tetragonal ordered Si$_{0.5}$Ge$_{0.5}$O$_2$ in I$\bar{4}$ by HISS (remark: doubtful: it includes the strain energy of another functional's geometry) → alloy formation enthalpy from the I$\bar{4}$2d parent compounds SiO$_2$ and GeO$_2$ 7.906 meV per atom